Computed values

compound	space group	functional	remark	energy of formation [eV/atom]
Hf3Mn2Pd	P4/mmm	r2SCAN meta-GGA	-	-0.3
Au₂InSb	No. 59	r2SCAN meta-GGA	doubtful: it includes the strain energy of another functional's geometry	-0.2